Q: What does PBEsol give for rhombohedral V<sub>2</sub>O<sub>3</sub> ((10-10) in-plane biaxial strain of -1.2%) (remark: doubtful)?
A: The E(ε) − E(0) is 3.489 meV/atom and the average in-plane stress (tensile positive) is -4.768 GPa.